Calculated properties

With PBEsol, we obtain for trigonal Pt$_2$Au (P$\bar{3}$m1) an average volume per atom of 15.6 A^3/atom.
With r2SCAN+rVV10, we obtain for WOF3 (Cmcm) an average volume per atom of 12.3 A^3/atom.
Calculations on orthorhombic NbPtPd$_4$ (Cmmm) with optB88-vdW yield an average volume per atom of 15.7 A^3/atom.
Calculations on MoReS4 (Pc) with r2SCAN+D3(BJ) yield an average volume per atom of 17.7 A^3/atom.
Calculations on Nb6Mo5Ti (Immm) with r2SCAN yield an average volume per atom of 16.8 A^3/atom.
Calculations on hexagonal Ti$_6$ZnTe$_2$ (P$\bar{6}$2m) with r2SCAN yield an average volume per atom of 17.9 A^3/atom.
With PBEsol, we obtain for orthorhombic CdGePAs (I2$_1$2$_1$2$_1$) an average volume per atom of 23.5 A^3/atom.
Calculations on trigonal LaAlPb$_2$ (P$\bar{3}$m1) with LDA (remark: doubtful: this method may have relaxed the cell to another structure than the given one) yield an average volume per atom of 28.1 A^3/atom.